DFT results

PET-OMAD-S (machine-learned potential) predicts that TiSiC2 (R3m) (remark: without LO-TO splitting) has a highest optical phonon frequency at Γ of 745 1/cm.

r2SCAN meta-GGA gives Zn5STe4 (#160) (+2.25% shear strain between [11-20] and [0001]) (remark: without LO-TO splitting) a highest optical phonon frequency at Γ of 306 1/cm.

GGA-PBEsol gives VPt (P4/mmm) (+2% biaxial strain in the (001) plane) (remark: without LO-TO splitting) a highest optical phonon frequency at Γ of 220 1/cm.

r2SCAN meta-GGA gives NbPtCu4 (#216) (-1.6% biaxial strain in the (110) plane) (remark: without LO-TO splitting) a highest optical phonon frequency at Γ of 394 1/cm.

rev-vdW-DF2 gives AlB2-type HfB2 (+3% uniaxial strain along [11-20], other dimensions held) (remark: without LO-TO splitting) a highest optical phonon frequency at Γ of 787 1/cm.

GGA-PBEsol gives MgHgZnSe3 (Cm) (remark: without LO-TO splitting) a highest optical phonon frequency at Γ of 283 1/cm.

r2SCAN meta-GGA gives B3PAsSb (#156) (-1.5% biaxial strain in the (0001) plane) (remark: without LO-TO splitting) a highest optical phonon frequency at Γ of 795 1/cm.

vdW-DF3-opt1 gives SrPb2Bi (P4/mmm) (remark: without LO-TO splitting) a highest optical phonon frequency at Γ of 125 1/cm.

GGA-PBEsol gives PdPbF6 (#148) (+1% biaxial strain in the (0001) plane) (remark: without LO-TO splitting) a highest optical phonon frequency at Γ of 543 1/cm.

r2SCAN meta-GGA predicts that In2N (#141) (on the lattice of Sc2N) (remark: without LO-TO splitting) has a highest optical phonon frequency at Γ of 468 1/cm.

GGA-PBEsol gives Ba2AgP (R3m) (remark: without LO-TO splitting) a highest optical phonon frequency at Γ of 201 1/cm.

HISS predicts that LaPtBiO6 (#149) (remark: without LO-TO splitting) has a highest optical phonon frequency at Γ of 696 1/cm.